Calculated properties

Formula; Case; Functional; Conduction band minimum below the vacuum level [eV]; observed
rh-indium oxide; (0001) surface, 12.3 Å thick; r2SCAN; 4.60; In2O3 (Ia-3): electron affinity = 4.45 eV